We ran r2SCAN+rVV10 on GaBi in P4/nmm and found that its bulk resistivity times mean free path along the axis where the product is largest is 34.4 ×10⁻¹⁶ Ω m². When La2PdAu3Si4 in P-4m2 is calculated with r2SCAN, the bulk resistivity times mean free path along the axis where the product is largest is 31.3 ×10⁻¹⁶ Ω m². When CaMgRh in Imma is calculated with r2SCAN, the bulk resistivity times mean free path along the axis where the product is largest is 20.2 ×10⁻¹⁶ Ω m². When Y4Sb3Te in Pmmm is calculated with r2SCAN+rVV10, the bulk resistivity times mean free path along the axis where the product is largest is 30.7 ×10⁻¹⁶ Ω m². We ran r2SCAN on Co2Sb3Te in Pm and found that its bulk resistivity times mean free path along the axis where the product is largest is 61.8 ×10⁻¹⁶ Ω m². We ran r2SCAN on Y8Ge3PSe4 in R-3m and found that its bulk resistivity times mean free path along the axis where the product is largest is 45.6 ×10⁻¹⁶ Ω m². When Au6In2Sn in C2/m is calculated with r2SCAN, the bulk resistivity times mean free path along the axis where the product is largest is 17.3 ×10⁻¹⁶ Ω m². When BaPd2Ge in R-3m is calculated with r2SCAN, the bulk resistivity times mean free path along the axis where the product is largest is 120 ×10⁻¹⁶ Ω m². When HfCuZn in Immm is calculated with r2SCAN, the bulk resistivity times mean free path along the axis where the product is largest is 14.6 ×10⁻¹⁶ Ω m². When Ni4SiB in Pnma is calculated with r2SCAN, the bulk resistivity times mean free path along the axis where the product is largest is 18.7 ×10⁻¹⁶ Ω m². We ran r2SCAN on Ba3AuZn3 in C2/m and found that its bulk resistivity times mean free path along the axis where the product is largest is 49.6 ×10⁻¹⁶ Ω m². When Mn6RhPt in P4/mmm is calculated with r2SCAN, the bulk resistivity times mean free path along the axis where the product is largest is 24.7 ×10⁻¹⁶ Ω m² and the current spin polarization is -36 %. We ran r2SCAN+rVV10 on Ba6AsTe2Br3 in C2/m and found that its bulk resistivity times mean free path along the axis where the product is largest is 37.7 ×10⁻¹⁶ Ω m². We ran r2SCAN on Pt12CuSn3 in P4/mmm and found that its bulk resistivity times mean free path along the axis where the product is largest is 43.0 ×10⁻¹⁶ Ω m². When La3AgAl3Ge2 in P-62m is calculated with r2SCAN, the bulk resistivity times mean free path along the axis where the product is largest is 40.3 ×10⁻¹⁶ Ω m². When La3ZnN in P4/mbm is calculated with r2SCAN+rVV10, the bulk resistivity times mean free path along the axis where the product is largest is 20.0 ×10⁻¹⁶ Ω m². We ran r2SCAN+rVV10 on La5Te7 in C2/m and found that its bulk resistivity times mean free path along the axis where the product is largest is 351 ×10⁻¹⁶ Ω m². When Ba2In2Sn in C2/m is calculated with r2SCAN, the bulk resistivity times mean free path along the axis where the product is largest is 201 ×10⁻¹⁶ Ω m². When La3ScZn4 in P4/mmm is calculated with r2SCAN, the bulk resistivity times mean free path along the axis where the product is largest is 41.6 ×10⁻¹⁶ Ω m² and the current spin polarization is -16 %. When Ca2Mg5Ag4 in Fmmm is calculated with r2SCAN, the bulk resistivity times mean free path along the axis where the product is largest is 17.5 ×10⁻¹⁶ Ω m². When ScFeAl in Amm2 is calculated with r2SCAN, the bulk resistivity times mean free path along the axis where the product is largest is 40.8 ×10⁻¹⁶ Ω m² and the current spin polarization is 25 %. When YPt3 in P6_3/mmc is calculated with r2SCAN, the bulk resistivity times mean free path along the axis where the product is largest is 13.0 ×10⁻¹⁶ Ω m². When CdMnCrS4 in Imma is calculated with r2SCAN, the bulk resistivity times mean free path along the axis where the product is largest is 82.0 ×10⁻¹⁶ Ω m² and the current spin polarization is 100 %. When BiSn5Te4 in I4/mmm is calculated with r2SCAN+rVV10, the bulk resistivity times mean free path along the axis where the product is largest is 55.6 ×10⁻¹⁶ Ω m². We ran r2SCAN on Hf2MnCo2Al5 in P4/mbm and found that its bulk resistivity times mean free path along the axis where the product is largest is 33.8 ×10⁻¹⁶ Ω m². We ran r2SCAN on MgZrZn in I4mm and found that its bulk resistivity times mean free path along the axis where the product is largest is 45.6 ×10⁻¹⁶ Ω m² and its current spin polarization is -10 %. When CaHf2N3 in P6_3/mmc is calculated with r2SCAN, the bulk resistivity times mean free path along the axis where the product is largest is 33.2 ×10⁻¹⁶ Ω m². We ran r2SCAN on Cu3AsSeS3 in Cm and found that its bulk resistivity times mean free path along the axis where the product is largest is 219 ×10⁻¹⁶ Ω m². We ran r2SCAN on Sr2RhZn3Ge4 in P-4m2 and found that its bulk resistivity times mean free path along the axis where the product is largest is 30.9 ×10⁻¹⁶ Ω m². We ran r2SCAN on SrZn2AlGe in I4mm and found that its bulk resistivity times mean free path along the axis where the product is largest is 36.6 ×10⁻¹⁶ Ω m². When Ba3Ce2UN6 in C2/m is calculated with r2SCAN, the bulk resistivity times mean free path along the axis where the product is largest is 68.4 ×10⁻¹⁶ Ω m² and the current spin polarization is -9 %. We ran r2SCAN on CeCm4O10 in I4/mmm and found that its bulk resistivity times mean free path along the axis where the product is largest is 70.8 ×10⁻¹⁶ Ω m² and its current spin polarization is 100 %.